Crystal  Symmetry  System  Theory  Nearest-neighbour C–O distance, charge state +6 [angstrom]  off-center distance of the C dopant, charge state +6 [angstrom]  Nearest-neighbour C–O distance, charge state +4 [angstrom]  off-center distance of the C dopant, charge state +4 [angstrom]  Nearest-neighbour C–O distance, charge state +2 [angstrom]  off-center distance of the C dopant, charge state +2 [angstrom]
ordered Mg0.5Zn0.5O  #26  carbon incorporated on the oxygen sublattice, ordered alloy, Wyckoff position 2a, neighbors: 2 Mg + 2 Zn, mean distance 1.98 Å  DFT-r2SCAN  1.30  2.10  1.29  2.05  1.30  2.38